Computed values

formula  space group  case  theory  remark  result
bcc Nb Σ3[1-10](110)/(114) ATGB  -  -  r²SCAN  not checked against measurements  W_sep (work of separation) 3.69 J/m2
clean C54-TiSi2(001)  -  reaction MoCl5 → MoCl4* + Cl* at a full inhibitor layer of trimethoxy(propyl)silane (bound by Si(nPr)(OMe)3 → SiC5H13O2* + CH3O*; 1.3 per nm²), 1.57 nm² supercell  rev-vdW-DF2//r²SCAN+rVV10  not checked against measurements; an unconfirmed saddle; its electronic state is in doubt; other bonds change too; the inhibitors move aside, over an unknown barrier; the slab has a lower form  ETS − EIS, with the adsorbed state as initial state (IS) 0.06 eV
fluorite CaF2  -  zinc in an interstitial position  r²SCAN with HSE06 band edges  a lower state may be missing; such peaks were too low in GaN  PL band maximum ħω_max for radiative capture of a VBM hole in charge state 0 4.09 eV
neutral Fe atom interacting with a neutral Pb atom in vacuum  -  energies in the center-of-mass system, classical scattering by the repulsive branch of the lowest state identified  scalar-relativistic Hartree-Fock  not checked against measurements  momentum transfer cross-section σmt at a collision energy of 100 eV 4.98 Å²; momentum transfer cross-section σmt at a collision energy of 300 eV 3.07 Å²; momentum transfer cross-section σmt at a collision energy of 1000 eV 1.67 Å²; momentum transfer cross-section σmt at a collision energy of 3000 eV 0.919 Å²
wurtzite GaN with Ge on 12.5% of the cation sites and compensating vacancies on 4.17% of the cation sites  -  stress-free, one quasi-random Ga40Ge6N48 cell  DFT-LDA  not checked against measurements  vL along c at constant D 7.88 km s⁻¹
gas-phase reaction Al(CH3CH(CH2)CH3)3 → Al(CH3CH(CH2)CH3) + CH3CH(CH3)CH2CH2CH(CH3)CH3  -  -  RPBE//PBE0-D3(BJ)  not checked against measurements  molar enthalpy of reaction at 298 K 106.7 kJ/mol
model 4 of SiO2 on polar 4H-SiC surfaces  -  C atom (bonded to 1 C at 1.64 Å and 3 Si at 1.92 to 1.94 Å; 2.1 Å from the defect's centre; 1.3 Å into the 4H-SiC from the interface at the Si face (0001) of 4H-SiC) at a C dangling bond (backed by three C, a C on a Si site of the top layer) with added Cl (charge 0; at the interface at the Si face (0001) of 4H-SiC) in a stack  HSE  one small model of the interface  IAO partial charge on C in the ground state -0.80 e
C vacancy in a stack of monoclinic HfO2(001) between Ti3AlC(001) electrodes  -  within the electrode, d = 2.0 Å from interface 1, site with 6 Ti bonds, 7.5×10¹³ cm^-2  r²SCAN  one site in one model; only its sign was checked against measurements  electron Schottky barrier shift (positive if the effective work function rises) 0.02 eV
F_O in a-InGaZnO4 (cooling rate 3 K/ps)  -  site: O, original bonds: O–Ga 1.89 Å, O–Ga 1.89 Å, O–Ga 1.92 Å  HSE  a learned potential made the glass; not checked against measurements; one site in one model; includes a lasting rearrangement of the glass  transition level ε(+1/−1) measured down from the CBM -0.65 eV
hydroxylated β-Ga2O3(010) (terminal OH: 5.8 nm⁻², bridging OH: 5.8 nm⁻²) after 8.7 OH → Br substitutions per nm²  -  reaction OH(surface) + 1/2 Br2(g) → Br(surface) + 1/2 O2(g) + 1/2 H2(g), 1.37 nm² surface cell  HSE06//r²SCAN+rVV10  not checked against measurements; a rebuilt layer, which a real surface needn't reach  average reaction energy from zero to this coverage 1.85 eV
adlayer of EtCp on Ni/Si-terminated NiSi(010) (axes b < a < c)  -  surface cell area 1.73 nm²  rev-vdW-DF2  -  work function at a coverage of 0.6 per nm² 4.41 eV; mean atoms-in-molecules (Bader) net charge per adsorbate at 0.6 per square nanometre -1.69 e; work function at a coverage of 1.2 per nm² 4.01 eV; mean atoms-in-molecules (Bader) net charge per adsorbate at 1.2 per square nanometre -1.55 e; work function at a coverage of 1.7 per nm² 3.74 eV; mean atoms-in-molecules (Bader) net charge per adsorbate at 1.7 per square nanometre -1.42 e
clean AlN(10-10)  -  reaction GaCl3(g) → GaCl2* + Cl* (dissociative adsorption; GaCl2 goes to the N atom and Cl to the Al atom) at two bonded surface atoms (bare Al and bare N), 1.23 nm² cell  r²SCAN+rVV10  -  Ga-N bond length of the newly formed bond in the product 1.97 angstrom; Cl-Al bond length of the newly formed bond in the product 2.29 angstrom
gaseous AlH3  -  at 10 Pa with 100 Pa N2 as the bath gas  unimolecular rate theory on r²SCAN-D4//PBE0-D3(BJ)  the same calculation in ωB97M-V missed its lab check on main-group rates  log10(total rate constant/s⁻¹) for single-step unimolecular thermal decomposition at 100 °C -23.6; log10(total rate constant/s⁻¹) for single-step unimolecular thermal decomposition at 200 °C -16.3; log10(total rate constant/s⁻¹) for single-step unimolecular thermal decomposition at 300 °C -11.6; log10(total rate constant/s⁻¹) for single-step unimolecular thermal decomposition at 400 °C -8.4; temperature at which the overall one-step unimolecular dissociation rate reaches 0.01 s⁻¹ 755 °C
amorphous multicomponent oxide with In, Ga and Zn cations in a mole ratio of 2:1:3  -  O atom (bonded to 1 In and 3 Zn; 3.16 Å from the defect) at an O vacancy (charge +2; the missing O was bonded to 1 In, 1 Ga and 2 Zn; nearest metals Zn at 1.8 Å, In at 2.1 Å, Zn at 2.5 Å, Ga at 2.7 Å and Zn at 3.1 Å)  r²SCAN  not checked against measurements; a learned potential made the glass; includes a lasting rearrangement of the glass; without the cell's charged background, about 0.2 eV higher per unit of positive charge; with the core hole its sign may differ  initial-state contribution to the O 1s binding energy shift from the average over O atoms in the defect-free film -0.06 eV; initial-state chemical shift of the O 1s XPS binding energy from the same atom's defect-free value 0.40 eV
c-Si  -  defect pair of a substitutional germanium dopant and carbon in an interstitial position, charge +1, spin 1/2, about Cs symmetry, nucleus: Si with 4 Si at 2.29 to 2.36 Å, 3.39 Å from the atom with the most spin, mean of 2 alike  PBEsol on HSE06 geometries  sensitive to the k-mesh; rough, as it's sensitive to the k-mesh; the isotropic part lacks core polarization  Fermi-contact hyperfine coupling a for silicon-29 -23.1 MHz; b(²⁹Si) (A∥ = a + 2b) -1.74 MHz
first intermediate in the aqueous cleavage of the Si-Si bond of SiHF2-SiH3 (a cluster model of silicon) by F⁻  -  3 further explicit waters, etchant at 1 mol/L, associative path; at this point: adduct  ωB97M-V/SMD//B3LYP-D4  -  Wiberg bond index of the Si–Si bond to the leaving group 0.92; intrinsic atomic orbital partial charge on the central silicon atom 1.36 e; intrinsic atomic orbital (IAO) charge of the departing silicon 0.28 e
pre-reaction complex of the gas-phase protolysis ScCl3 + CH3OH → Sc(CH3O)Cl2 + HCl  -  total electron spin 0  PBE0-D3(BJ)//ωB97X-D3(BJ)  not checked against measurements  enthalpy at 298 K with respect to the infinitely separated reactants -133.0 kJ/mol
amorphous multicomponent oxide with In, Ga and Zn cations in a mole ratio of 1:1:4  -  O atom (bonded to 1 In and 2 Zn; 3.91 Å from the defect) at interstitial H (charge -1; as a hydroxyl; nearest metals Zn at 2.3 Å, In at 2.6 Å, Ga at 2.7 Å, In at 2.8 Å and Ga at 2.8 Å)  HSE06 on r²SCAN geometries  such values missed their lab check; a learned potential made the glass; it may ionize in a larger cell; metals trap two of the electrons, and in HSE06 such forms are almost never as stable as charge +1  ¹⁷O NMR quadrupolar coupling parameter C_Q 5.13 MHz
non-crystalline AlOF  -  reaction Al* + 3 F* + Hacac(g) → Al vacancy + AlF2(acac)(g) + HF(g) at a top Al atom (originally bonded to 4 F and 2 O), with surface reconstruction, 1.39 nm² surface cell  ωB97M-V//r²SCAN+rVV10  r2SCAN+rVV10 missed its lab check on which materials etch; one site of one small amorphous model  energy change of the overall reaction per etched atom 4.19 eV
SiC  F-43m  B on C's site at the intrinsic stacking fault on (111), charge -1  HSE06 on r²SCAN geometries  not checked against measurements  dopant segregation energy at the site closest to the fault plane, taken from the side of the polar fault with the lower dopant energy, negative values meaning segregation is favored 0.068 eV; minimum segregation energy over sites near the planar fault, for the side of the polar fault on which the defect has the lower energy, negative if bound to the fault -0.036 eV
ZrN  Fm-3m  V_Zr–H complex, Zr vacancy creation plus H insertion beside 1 N, chemical potentials set by H2 gas and pure zirconium  r²SCAN  not checked against measurements  solution energy E_sol excluding zero-point energy 3.24 eV; solution energy E_sol including zero-point energy 3.39 eV
pristine TiN (100) facet  -  C atom (in C4F6; bonded to F and 2 C; one of 2 alike) of reacted octafluorocyclobutane (split into C4F6 (on Ti) and 2 × F (on Ti)), surface concentration Γ = 0.86 nm⁻²  r²SCAN ΔSCF on r²SCAN+rVV10 geometries  not checked against measurements; other products may be lower  initial-state part of the C 1s shift (relative to C bonded to 2 F and 2 C in gaseous C4F8, after adding the adsorbate-free surface's work function) -2.81 eV
HCHO adsorbate on Al-terminated γ-TiAl (110)  -  -  optB88-vdW//rev-vdW-DF2  the same calculation in rev-vdW-DF2 missed its lab check  adsorption energy E_ads (negative = bound) -2.25 eV; energy of formation from CH4(g), H2O(g) and H2(g) 0.01 eV
clean molybdenum (110) surface  -  reaction MoCl5 → MoCl4* + Cl* at a full inhibitor layer of methanesulfonic acid (bound by MeSO3H → CH3SO3* + ½ H2; 5.9 per nm²), 1.54 nm² supercell  rev-vdW-DF2//r²SCAN+rVV10  not checked against measurements; the adsorbed precursor is ionized, so this holds only at about one per cell; the inhibitors move aside, over an unknown barrier  ETS − EIS, with the adsorbed state as initial state (IS) 2.96 eV
methylated a-SiO2 representing SiOCH, with surface densities of 2.8 nm⁻² for Si-CH3 and 1.4 nm⁻² for OH  -  reaction O-[C4H12NSi]* + Ru(dmpd)2 → O-Ru(dmpd)* + [C4H12NSi]dmpd (Ru(dmpd)2 = bis(2,4-dimethylpentadienyl)ruthenium) at a full inhibitor layer of bis(dimethylamino)dimethylsilane (bound by SiMe2(NMe2)2 + H* → SiC4H12N* + C2H7N; 0.7 per nm²), 1.45 nm² supercell  ωB97M-V//r²SCAN+rVV10  not checked against measurements; from a constrained structure, not a true saddle; one patch of a glass that a learned potential made; the slab may have a lower form  transition-state energy relative to the separated reactants 4.22 eV; ETS − EIS, with the adsorbed state as initial state (IS) 5.06 eV
decomposition of adsorbed NiO(CH2CHCH2) to adsorbed NiO and adsorbed CH2CHCH2 on the Ni(111) surface  -  -  harmonic transition-state theory on r²SCAN+rVV10//rev-vdW-DF2  the same calculation in rev-vdW-DF2 missed its lab check on barriers  log10 of the forward rate constant in s⁻¹ at 200 °C 4.4; log10 of the forward rate constant in s⁻¹ at 300 °C 6.0; log10 of the forward rate constant in s⁻¹ at 400 °C 7.1; 300 °C reverse rate constant per site at unit coverages, log10(k/s⁻¹) 9.1
product complex of the gas-phase protolysis Ir(acac)(CO)2 + H2O2 → Ir(OOH)(CO)2 + Hacac  -  singlet; Hacac: acetylacetone (enol), acac: acetylacetonate  ωB97X-D3(BJ)  -  H–O separation for the bond created by the reaction 0.99 angstrom; bond order (Mayer) of the H–O bond formed on going from reactants to products 0.90
Ta(NH2)Cl(ads) → Ta(NH)Cl(ads) + H(ads) on ε-TaN(10-11) (N termination)  -  -  rev-vdW-DF2  -  r(N···H) of the scissile bond in the transition structure 1.43 angstrom; magnitude of the imaginary vibrational wavenumber at the saddle point, slab kept rigid 1313 cm-1; q_Bader(ads) at the TS 0.02 e; zero-point energy contribution to the forward activation barrier -0.20 eV
one Zr atom on free-standing monolayer 1H-WS2 with one W vacancy  -  where it lands, in a periodic sheet of 80 atoms  r²SCAN+rVV10  -  highest occupied molecular orbital (HOMO) energy with respect to the vacuum on the atom's side of the sheet -5.83 eV; LUMO energy relative to the vacuum level on the atom's side -5.59 eV
Si-terminated bare CoSi2(111) surface (outermost trilayer Si-Co-Si)  -  Cl atom (in Cl3Zr; bonded to Zr) of reacted ZrCl4 (split into Cl3Zr (on Co and Si) and Cl (on Co and Si)), surface concentration Γ = 0.91 nm⁻²  PBEsol ΔSCF on r²SCAN+rVV10 geometries  not checked against measurements; other products may be lower  Cl 2p3/2 binding energy shift relative to Cl bonded to Zr in gas-phase ZrCl4 (work function of the adsorbate-free surface added) -2.64 eV
fluorinated α-Al2O3 (0001) surface, bridging F density 15.3 nm⁻², following replacement of 4.4 O nm⁻² at 2 F per O  -  removal of one surface atom as AlF3(g), 1.37 nm² surface cell  rev-vdW-DF2//r²SCAN+rVV10  not checked against measurements; a rebuilt layer, which a real surface needn't reach; an upper bound  removal energy at the easiest site found, with any ligands taken from the surface 2.47 eV
gas-phase ion-pair formation e⁻ + Ti(MeCp)F3 → Ti(MeCp)F2⁺ + F⁻ + e⁻  -  -  r²SCAN-D4//ωB97X-D3(BJ)  not checked against measurements  thermodynamic threshold (T = 0 K) 9.71 eV